First-principles data

compound  symmetry  system  theory  remark  result
HgAsP  R3m  holes  r²SCAN+SOC  The undoped crystal's own electrons and holes change the coefficient by 10 μV/K or more up to 10¹⁸ per cm³ at 600 K and up to 10¹⁹ at 900 K, and the second set's often at heavier doping and lower temperature too. Those values, of which some even have their sign reversed, hang on the gap, and on giving electrons and holes the same relaxation time. r2SCAN usually makes a gap too narrow. HSE06 gives these bands a gap of 0.70 eV  Seebeck coefficient α for a doping density of 1e+18/cm³ at 300 K 531 μV/K; Seebeck coefficient α for a doping density of 1e+19/cm³ at 300 K 333 μV/K; Seebeck coefficient α for a doping density of 1e+20/cm³ at 300 K 141 μV/K; Seebeck coefficient α for a doping density of 1e+21/cm³ at 300 K 24 μV/K
sulfohalite (Na6(SO4)2ClF)  -  holes  r²SCAN+SOC  The holes are so heavy that they may hop rather than move in bands, which the calculation assumes  Seebeck coefficient α for a doping density of 1e+18/cm³ at 300 K 913 μV/K; Seebeck coefficient α for a doping density of 1e+19/cm³ at 300 K 715 μV/K; Seebeck coefficient α for a doping density of 1e+20/cm³ at 300 K 517 μV/K; Seebeck coefficient α for a doping density of 1e+21/cm³ at 300 K 319 μV/K
Ba3SeS2  Immm  holes  HSE06+SOC  -  Seebeck coefficient α for a doping density of 1e+18/cm³ at 300 K 571 μV/K; Seebeck coefficient α for a doping density of 1e+19/cm³ at 300 K 377 μV/K; Seebeck coefficient α for a doping density of 1e+20/cm³ at 300 K 209 μV/K; Seebeck coefficient α for a doping density of 1e+21/cm³ at 300 K 91 μV/K
InBi (indium bismuthide)  P4/nmm  negative charge carriers (e⁻)  r²SCAN+SOC  The undoped crystal's own electrons and holes change the coefficient by 10 μV/K or more up to 10²⁰ per cm³ at 300 K, up to 10²¹ at 600 K and up to 10²¹ at 900 K, and the second set's often at heavier doping and lower temperature too. Those values, of which some even have their sign reversed, hang on the overlap, and on giving electrons and holes the same relaxation time. r2SCAN can close a real gap. HSE06 gives these bands no gap  Seebeck coefficient α for a doping density of 1e+18/cm³ at 300 K 34 μV/K; Seebeck coefficient α for a doping density of 1e+19/cm³ at 300 K 34 μV/K; Seebeck coefficient α for a doping density of 1e+20/cm³ at 300 K 25 μV/K; Seebeck coefficient α for a doping density of 1e+21/cm³ at 300 K -34 μV/K
LiAsSe2  Cc  holes  HSE06+SOC  -  Seebeck coefficient α for a doping density of 1e+18/cm³ at 300 K 555 μV/K; Seebeck coefficient α for a doping density of 1e+19/cm³ at 300 K 360 μV/K; Seebeck coefficient α for a doping density of 1e+20/cm³ at 300 K 186 μV/K; Seebeck coefficient α for a doping density of 1e+21/cm³ at 300 K 56 μV/K
LaAuGe  P63mc  electrons  r²SCAN+SOC  The undoped crystal's own electrons and holes change the coefficient by 10 μV/K or more up to 10²¹ per cm³ at 300 K, up to 10²¹ at 600 K and up to 10²¹ at 900 K, and the second set's often at heavier doping and lower temperature too. Those values hang on the overlap, and on giving electrons and holes the same relaxation time. r2SCAN can close a real gap  Seebeck coefficient α for a doping density of 1e+18/cm³ at 300 K -8 μV/K; Seebeck coefficient α for a doping density of 1e+19/cm³ at 300 K -8 μV/K; Seebeck coefficient α for a doping density of 1e+20/cm³ at 300 K -9 μV/K; Seebeck coefficient α for a doping density of 1e+21/cm³ at 300 K -16 μV/K
Mg2GeO4 (magnesium orthogermanate)  Pnma  holes  HSE06+SOC  -  Seebeck coefficient α for a doping density of 1e+18/cm³ at 300 K 676 μV/K; Seebeck coefficient α for a doping density of 1e+19/cm³ at 300 K 478 μV/K; Seebeck coefficient α for a doping density of 1e+20/cm³ at 300 K 282 μV/K; Seebeck coefficient α for a doping density of 1e+21/cm³ at 300 K 110 μV/K
NdOCl (neodymium oxychloride)  P4/nmm  negative charge carriers (e⁻)  r²SCAN+SOC  -  Seebeck coefficient α for a doping density of 1e+18/cm³ at 300 K -410 μV/K; Seebeck coefficient α for a doping density of 1e+19/cm³ at 300 K -219 μV/K; Seebeck coefficient α for a doping density of 1e+20/cm³ at 300 K -71 μV/K